Calculated properties

At the HSEsol level, NaCuO (P4/mmm) shows a calculated band gap of 2.03 eV.
According to PBE0@PBE, PHF2 (P212121) has a calculated band gap of 4.93 eV.
According to DFT-PBE, SnSi2C3 (Cm, #8) (under biaxial strain of +1.5% in the (001) plane, other dimensions fixed) has a mean distance to the nearest neighbour of 1.949 Å, a shortest distance from Sn to its first shell of neighbours of 2.112 Å and a longest distance from Sn to its first shell of neighbours of 2.181 Å.
According to DFT-r2SCAN, HfPtSi (Pnma, #62) (under biaxial strain of +1.5% in the (001) plane, other dimensions fixed) has a calculated band gap of 0.00 eV.
According to DFT-HSE06, ordered AlP0.5As0.5 (R3m, #160) (at 0.5 gigapascals) has a calculated band gap of 2.10 eV.
According to MACE-MPA-0 (machine-learned potential), TiNbMo2N4 (Cm, #8) has a bulk modulus of 286 GPa.
According to DFT-PBEsol, TaTi3Si4 (Pmmm, #47) (under uniaxial strain of +1.6% in the [100] direction) has a longest distance from Ti to its first shell of neighbours of 2.876 Å and a mean transverse strain of -0.546 %.
According to revTPSS, WReO6 (Cmmm, #65) (remark: doubtful: it includes the strain energy of another functional's geometry) has a formation energy of -1.67 eV per atom.
At the vdW-DF2 level, theta-Al2O3 (C2/m) (+2.25% shear strain between [001] and [010]) shows an energy relative to the unstrained cell of 0.859 meV/atom and a shear stress of 1.193 GPa.
At the DFT-PBEsol level, Ba2ZrPbO6 (Amm2, #38) (at the lattice parameters of Ba2ZrTiO6) shows a calculated band gap of 1.18 eV.
Measurements on GaN (hexagonal, P63mc) find a density of 6.1 g/cm³ (293 K). At the rev-vdW-DF2 level, GaN (P-6m2) shows a density of 5.082 g/cm³, a mean distance to the nearest neighbour of 1.856 Å, a lattice constant a of 3.215 Å, a lattice constant c of 6.111 Å and a mean distance from the Ga site to its 3 nearest neighbours of 1.856 Å.
According to DFT-PBEsol, Fe4Co5Pt (Cmmm, #65) has a density of states within about 0.2 eV of the Fermi level of 0.950 states/eV per atom, a spin polarisation near the Fermi level of -63.03 % and a largest spin moment on one atom of 2.595 μB.